MoH2 in P63mc by DFT (r2SCAN) → formation energy 0.07 eV/atom
RbLaO2 in R-3m by hybrid DFT (HSE06) → calculated band gap 4.86 eV
brannerite CdV2O6, gap: HSE06, wavelength: 589, thickness: 500 by r2SCAN with independent particles and HSE06's gap → spread of the onset of absorption between polarisations 0.28 eV, absorption coefficient at 589 nm 0.00 per μm, electronic permittivity by independent particles 5.33, Abbe number 15.9
NaTaMoO6 in R3 by an independent-particle absorption spectrum (r2SCAN, shifted to G0W0's gap) → birefringence at 285 nm 0.270, refractive index at 285 nm 3.04, calculated height of the onset of absorption above the band gap 0.11 eV